Simulation summary

W2Se3S in Cm, isolated sheet, 2 monolayers by PBE+D3(BJ) (remark: doubtful) -> CBM depth below vacuum 3.70 eV